Simulation summary

Task: estimate the r2SCAN+rVV10 result for a NiRhAl₂(101) slab in No. 123 (spin-unpolarized).
Answer: surface energy per unit area 2.51 J/m2

Task: estimate the r2SCAN+rVV10 result for the (20-21) surface of ThO2 in P63/mmc (remark: perhaps lowered by a distortion).
Answer: surface energy per unit area 0.52 J/m2

Q: What does r2SCAN+rVV10 give for the (001) surface of Y3InSe5 in P2/m?
A: The surface energy per unit area is 0.13 J/m2.

Q: What does r2SCAN meta-GGA give for the (0001) surface of ZrMo3O8 in P-3m1?
A: The surface energy per unit area is 1.51 J/m2.

Task: estimate the r2SCAN meta-GGA result for a PtZn₃(221) slab in No. 221.
Answer: surface energy per unit area 1.14 J/m2

Q: What does r2SCAN+rVV10 give for a BaSnSeS(110) slab in No. 14?
A: The surface energy per unit area is 0.46 J/m2.

Task: estimate the r2SCAN meta-GGA result for a CaIr₂Be₂(101) slab in No. 139.
Answer: surface energy per unit area 1.42 J/m2

Task: estimate the r2SCAN meta-GGA result for an ordered Sr₀.₅Ca₀.₅Cu₂(011) slab in No. 71.
Answer: surface energy per unit area 0.79 J/m2

Q: What does DFT (PBEsol) give for an Ac₃Mg₃Ni₂Zn(112̄1) slab in No. 189 (spin-unpolarized)?
A: The surface energy per unit area is 0.90 J/m2.

Task: estimate the r2SCAN+rVV10 result for an orthorhombic perovskite strontium hafnate(001) slab in No. 62.
Answer: surface energy per unit area 1.63 J/m2

Q: What does r2SCAN meta-GGA give for a HfTaN₃(011̄2) slab in No. 148?
A: The surface energy per unit area is 1.65 J/m2.

Task: estimate the r2SCAN meta-GGA result for a TiNiB₂(151) slab in No. 63 (spin-unpolarized).
Answer: surface energy per unit area 2.89 J/m2

Task: estimate the r2SCAN+U+rVV10 result for a (101̄4) slab of RbFe(CO₃)(SeO₃) in No. 146 (remark: may be polar).
Answer: surface energy per unit area 0.43 J/m2

Q: What does r2SCAN+rVV10 give for a Cs₆TlPb₅Br₁₈(014) slab in No. 2?
A: The surface energy per unit area is 0.25 J/m2.

Q: What does r2SCAN+rVV10 give for a B₂AsP(110) slab in No. 33?
A: The surface energy per unit area is 1.68 J/m2.

Q: What does r2SCAN meta-GGA give for the (10-11) surface of Y3CuSiS7 in P63 (remark: may be polar)?
A: The surface energy per unit area is 0.83 J/m2.

Q: What does r2SCAN meta-GGA give for a NaBeN(0001) slab in No. 194?
A: The surface energy per unit area is 0.98 J/m2.

Q: What does r2SCAN+rVV10 give for the (110) surface of Tc3Sb3As4 in Im-3m?
A: The surface energy per unit area is 1.19 J/m2.

Q: What does r2SCAN meta-GGA give for a LiVSiO₄(121) slab in No. 62?
A: The surface energy per unit area is 1.21 J/m2.

Task: estimate the r2SCAN meta-GGA result for the (0001) surface of Tl2SrO2 in R-3m.
Answer: surface energy per unit area 0.03 J/m2

Task: estimate the r2SCAN+U result for the (111) surface of Cu2O in Aem2 (remark: may be polar).
Answer: surface energy per unit area 0.84 J/m2

Q: What does r2SCAN meta-GGA give for a MoGaAl(001) slab in No. 141?
A: The surface energy per unit area is 1.94 J/m2.

Task: estimate the r2SCAN meta-GGA result for a Li₁₄Zn₁₂N₁₃(210) slab in No. 1.
Answer: surface energy per unit area 0.93 J/m2

Q: What does r2SCAN+U+rVV10 give for the (001) surface of Cu13O7 in P-1?
A: The surface energy per unit area is 0.67 J/m2.